[GGA-PBE] Cd4S3Se (P-43m), +1% uniaxial strain along [110]: conduction-band effective mass = 0.10 m₀
[r²SCAN] α-Ga2O3, uniaxial strain ε = +2% along [0001]: average strain perpendicular to the loading direction = -0.452 %
[GGA-PBEsol] WMoTe4, sheet, -1% biaxial strain in its plane: density of states N(E) averaged over approximately EF ± 0.2 eV = 0.205 states/eV per atom, elastic strain energy = 3.120 meV per atom, mean normal membrane stress (tension positive) = -1.356 N/m
[GLLB-SC] Ga2AlIn3Se6, isolated sheet, in-plane εxx = εyy = +4.8%: theoretical lowest direct band-gap energy E_dir = 2.093 eV
[PET-MAD-S 1.6 (machine-learned potential)] Mg3ZnCd2S3Se3 (Cm), +3% uniaxial strain along [010]: V/N = 25 Å³/atom
[LDA] CdSe, isolated sheet: CBM depth below vacuum = 4.9 eV
[GGA-PBE] TiZr6GeO16 (No. 5), (001) plane strained biaxially by -2.4%: V/N = 11 Å³/atom
[HSE] YTaO4 (C2/c) (remark: doubtful: it includes the strain energy of another functional's geometry): energy difference ΔE with respect to the Pmn21 ordered configuration = 60.02 meV per atom
[r²SCAN] SnAu (No. 62): theoretical VBM–CBM gap = 0.0 eV; vs experiment: SnAu (B8_1, P63/mmc): band gap 0 eV (a metal, no gap)
[CHGNet 0.3.0 (machine-learned potential)] Ga2AsSb (R3m), +4.5% uniaxial strain along [0001]: elastic strain energy = 4.624 meV per atom, tension-positive uniaxial stress = 1.241 GPa
[r²SCAN] Ga4C (No. 166), (0001) plane strained biaxially by -0.5%: density of states N(E) averaged over approximately EF ± 0.4 eV = 0.198 states/eV per atom, elastic strain energy = 0.397 meV per atom, ⟨σ∥⟩ (tension positive) = -0.678 GPa
[HSEsol] TiAl2MgO6 (No. 148): theoretical lowest direct band-gap energy E_dir = 5.104 eV
[rev-vdW-DF2] ordered MoSe1.5Te0.5 (No. 156): conduction-band effective mass = 0.55 m₀
[GGA-PBEsol] MoN (No. 194), (0001) plane strained biaxially by +1%: lattice strain perpendicular to the (0001) planes = -0.516 %
[PET-OMat-S (machine-learned potential)] CoSrNO2 (No. 123): incompressibility = 110 GPa
[AM05] ordered Mg0.25Cd0.75O (No. 156), uniaxial strain ε = -0.5% along [0001]: elastic strain energy = 0.097 meV per atom, tension-positive uniaxial stress = -0.352 GPa
[GGA-PBEsol] ZnPbSe2 (No. 166), biaxially strained by -3.6% in the (0001) plane, cell otherwise fixed: wavenumber of the lowest-lying optical phonon at the Brillouin zone centre (negative if imaginary) = 72.96 cm^-1
[PET-OMAD-S+D3(BJ) (machine-learned potential)] Ba2HfPbO6 (P4/mmm), +2.4% uniaxial strain along [001], other dimensions held: elastic strain energy = 6.757 meV per atom, tension-positive uniaxial stress = 5.834 GPa
[MEAM (force field)] CuCo6 (No. 166), (0001) plane strained biaxially by +2%: elastic strain energy = 9.153 meV per atom, ⟨σ∥⟩ (tension positive) = 6.277 GPa
[LDA] Tl2KAsO4 (No. 121): wavenumber of the lowest-lying optical phonon at the Brillouin zone centre (negative if imaginary) = 50.83 cm^-1
[GGA-PBEsol] rock-salt AgBr, (111) plane strained biaxially by -1%: wavenumber of the lowest-lying optical phonon at the Brillouin zone centre (negative if imaginary) = 86.97 cm^-1
[GGA-PBE] NiCoGeSi (No. 6): enthalpy of formation = -0.4 eV/atom
[GGA-PBE] Ir3Pt (Cmmm): density of states N(E) averaged over approximately EF ± 0.2 eV = 1.260 states/eV per atom
[MACE-MPA-0 (machine-learned potential)] ZrN (No. 194), in the unit cell of NbN (remark: without LO-TO splitting): highest optical phonon frequency at Γ = 674 cm^-1
[GGA-PBEsol] HfGeN2 (No. 123): enthalpy of formation = -0.7 eV/atom
[GGA-PBEsol] BiAuTe2O8 (No. 3), at a pressure of 4 GPa: V/N = 13 Å³/atom
[LDA] wurtzite H4NF, (0001) plane strained biaxially by +1%: wavenumber of the lowest-lying optical phonon at the Brillouin zone centre (negative if imaginary) = 58.68 cm^-1, average ε∞ = 1.840, mean long-wavelength refractive index = 1.357, Δn (ne − no) = 0.001; vs experiment: unstrained H4NF (solid, P63mc): refractive index 1.312 (extrapolated to infinite wavelength)
[GGA-PBEsol] Cs2Rb2NBr (Pm), on the lattice of Cs2Rb2NCl: nearest-neighbor distance averaged over all atoms = 2.909 Å, mean first-shell distance at the Br site = 3.448 Å
[SevenNet-l3i5 (machine-learned potential)] Ta2ScYO8 (No. 3), biaxially strained by +1.6% in the (001) plane, cell otherwise fixed: elastic strain energy = 6.798 meV per atom, ⟨σ∥⟩ (tension positive) = 5.238 GPa
[r²SCAN] In3Ta2 (No. 83): V/N = 20 Å³/atom
[GGA-PBE] ZrAlC2 (P4/mmm): C13 = 114.5 GPa, C33 = 302.9 GPa, C44 = 84.51 GPa, Poisson's ratio (Hill) = 0.273, polycrystalline longitudinal elastic wave velocity vl = 8.011 km s⁻¹, aggregate shear-wave velocity VS = 4.475 km s⁻¹
[GGA-PBE] AuCuV2O4 (P-6m2), at 15 GPa: density of states N(E) averaged over approximately EF ± 0.2 eV = 0.550 states/eV per atom, spin polarization near EF = 1.77 %, maximum spin magnetic moment on a single atom = 0.391 Bohr magnetons